Simulation summary

Within r2SCAN meta-GGA, FeNi<sub>2</sub>HgN (space group P4/mmm) (remark: doubtful: two programs disagree under PBEsol) is found to have a density of states within about 0.2 eV of the Fermi level of 0.430 states/eV per atom and a spin polarisation near the Fermi level of -21.58 %.
Hf2OS (space group P63/mmc) (on the lattice of Hf2CS) was studied in SOGGA, where its density of states within about 0.2 eV of the Fermi level equals 0.761 states/eV per atom.